Within Boltzmann equation in PBEsol, RuZrBiO₆ (P312, #149) (temperature: 300) (remark: without scattering by spins) is found to have a PBEsol-BTE ⟨κ_lat⟩ at 300 K of 3.02 W/(m·K), a lattice thermal conductivity along the least conductive direction at 300 K (BTE, PBEsol) of 2.84 W/(m·K) and a lattice thermal conductivity anisotropy κ_max/κ_min at 300 K (PBEsol, BTE) of 1.10.
Within r2SCAN+rVV10, AgRh₂Ba₆ (P3̄1m, #162) is found to have a ρ_calc of 4.83 g/cm^3, a decomposition energy (negative if stable) of 30 meV per atom, a cohesive energy of 3.31 eV atom⁻¹ and a DOS at the Fermi level of 0.72 per eV per atom.
Within DFT-PBEsol, TiCu₃Te₄ (P4̄3m, #215) (wavelength: 633, thickness: 10) is found to have a colour coordinate b* of 6, a chroma C* of 7, an integrated solar absorptance A_sol of an optically flat surface of 63 %, a visible light transmittance of a film 10 nm thick of 31 %, a width of the hyperbolic energy window of 0.00 eV and a polarised reflectance contrast ΔR at 633 nm of 0 points.
Within DFT-r2SCAN, Pd₇Nb (I4/mmm, #139) is found to have a ρ_calc of 11.50 g/cm^3, a decomposition energy (negative if stable) of 22 meV per atom, a cohesive energy of 4.68 eV atom⁻¹ and a DOS at the Fermi level of 0.41 per eV per atom.
Within r2SCAN+rVV10, InO (I4/mmm, #139) is found to have a heat of formation of -1.57 eV atom⁻¹.
Ba2GdMoO6 (C2/m) was studied in Meep, on r2SCAN+U with the gap of HSE06, where its wire-grid polarizer extinction ratio at 248 nm equals 16.4 dB and its pass-axis transmittance of the wire grid at 248 nm equals 57 %.
Within Boltzmann equation in r2SCAN+U, Ni₂CoP₂O₈ (P2₁, #4) (remark: without scattering by spins) is found to have a r2SCAN+U Boltzmann-transport phonon thermal conductivity anisotropy factor (highest/lowest direction) at T = 300 K of 1.90, a r2SCAN+U BTE phonon thermal conductivity κ_ph in the direction of poorest heat conduction at 300 K of 4.10 W/(m·K) and a κ_l,avg at T = 300 K from r²SCAN+U of 6.00 W/(m·K).
Within DFT-r2SCAN, K2NiF4-type CoSr₂O₄ is found to have a modulus of rigidity (G) of 68 GPa and a Young's modulus of 174 GPa.